First-principles data

r²SCAN predicts that nickel monoboride [Pnma, #62] has a Bader volume averaged over Ni sites of 9.0 Å3 and a Bader volume averaged over B sites of 6.9 Å3.

r²SCAN predicts that La2Ir3CuAs4 [P-4m2] has a Bader volume averaged over La sites of 20.6 Å3, a Bader volume averaged over Ir sites of 21.0 Å3, a Bader volume averaged over Cu sites of 13.6 Å3 and a Bader volume averaged over As sites of 17.5 Å3.

r²SCAN gives ordered YTe0.2S0.8 [C2/m, #12] a Bader volume averaged over Y sites of 15.8 Å3, a Bader volume averaged over Te sites of 36.8 Å3 and a Bader volume averaged over S sites of 27.7 Å3.

r²SCAN gives TaRh2Pt6 [P42/mnm] a Bader volume averaged over Ta sites of 11.2 Å3, a Bader volume averaged over Rh sites of 13.9 Å3 and a Bader volume averaged over Pt sites of 16.1 Å3.

r²SCAN+rVV10 predicts that Cs2PaNpS4 [P2/m, #10] has a Bader volume averaged over Cs sites of 35.3 Å3, a Bader volume averaged over Pa sites of 21.3 Å3, a Bader volume averaged over Np sites of 21.7 Å3 and a Bader volume averaged over S sites of 30.4 Å3.

r²SCAN+U predicts that Cs4PuF7 [C2/m, #12] has a Bader volume averaged over Cs sites of 37.8 Å3, a Bader volume averaged over Pu sites of 19.0 Å3 and a Bader volume averaged over F sites of 19.3 Å3.

r²SCAN+rVV10 gives alpha-NaFeO2-type KCeS2 a Bader volume averaged over K sites of 21.2 Å3, a Bader volume averaged over Ce sites of 20.6 Å3 and a Bader volume averaged over S sites of 34.9 Å3.

r²SCAN predicts that Ba(NO3)Cl [Pnma, #62] has a Bader volume averaged over Ba sites of 24.5 Å3, a Bader volume averaged over N sites of 5.4 Å3, a Bader volume averaged over Cl sites of 27.6 Å3 and a Bader volume averaged over O sites of 13.8 Å3.